We ran r2SCAN+rVV10 on the initially bare MgO(100) surface at HF coverage of 17.0 nm⁻² (1.41 nm² cell) (remark: a rebuilt layer, which a real surface needn't reach; from a provisional projection) and found that its mean ICOHP for H-O pairs where the added H binds to 1 O is -9.41 eV and its ⟨ICOBI⟩(H–O), added H, CN_O = 1 is 0.76. When bixbyite-type Y2O3(111) with 9.3 HF per nm² adsorbed on the clean surface (1.94 nm² cell) is calculated with r2SCAN+rVV10 (remark: a rebuilt layer, which a real surface needn't reach; from a provisional projection), the mean ICOHP for H-O pairs where the added H binds to 1 O is -9.25 eV and the ⟨ICOBI⟩(H–O), added H, CN_O = 1 is 0.76. We ran r2SCAN+rVV10 on a rearranged form of fluorinated β-Ga2O3(010), with terminal F and bridging F, after adsorbing 5.8 HF per nm² (1.37 nm² cell) (remark: a rebuilt layer, which a real surface needn't reach; from a provisional projection) and found that its mean ICOHP for H-O pairs where the added H binds to 1 O is -8.91 eV and its ⟨ICOBI⟩(H–O), added H, CN_O = 1 is 0.70. When hydroxylated rutile SnO2(110), with 4.7 terminal OH and 4.7 bridging OH per nm², after adsorbing 0.8 HF per nm² (1.29 nm² cell) is calculated with r2SCAN+rVV10 (remark: from a provisional projection; sensitive to the slab's thickness), the mean ICOHP for H-O pairs where the added H binds to 1 O is -9.23 eV and the ⟨ICOBI⟩(H–O), added H, CN_O = 1 is 0.81. We ran r2SCAN+rVV10 on restructured pre-fluorinated rutile TiO2(110) carrying terminal and bridge-bonded F, following adsorption of 3.5 HF molecules per nm² (1.15 nm² cell) (remark: a rebuilt layer, which a real surface needn't reach; from a provisional projection; sensitive to the slab's thickness) and found that its mean ICOHP for H-O pairs where the added H binds to 1 O is -8.79 eV and its ⟨ICOBI⟩(H–O), added H, CN_O = 1 is 0.68. We ran r2SCAN+rVV10 on (10-10)-oriented wurtzite ZnO with 3.0 HBr/nm² adsorbed on a previously adsorbate-free surface (1.34 nm² cell) (remark: from a provisional projection) and found that its mean ICOHP for H-O pairs where the added H binds to 1 O is -9.28 eV and its ⟨ICOBI⟩(H–O), added H, CN_O = 1 is 0.78. We ran r2SCAN+rVV10 on a reorganized amorphous SiO2 surface with OH termination after HCl adsorption to a coverage of 2.8 nm⁻² (1.45 nm² cell) (remark: a rebuilt layer, which a real surface needn't reach; from a provisional projection; one patch of a glass that a learned potential made) and found that its mean ICOHP for H-O pairs where the added H binds to 1 O is -8.62 eV and its ⟨ICOBI⟩(H–O), added H, CN_O = 1 is 0.67. When a rearranged configuration of clean monoclinic HfO2(001) after HCl adsorption at 8.5 molecules/nm² (1.05 nm² cell) is calculated with r2SCAN+rVV10 (remark: a rebuilt layer, which a real surface needn't reach; from a provisional projection), the mean ICOHP for H-O pairs where the added H binds to 1 O is -8.86 eV and the ⟨ICOBI⟩(H–O), added H, CN_O = 1 is 0.71.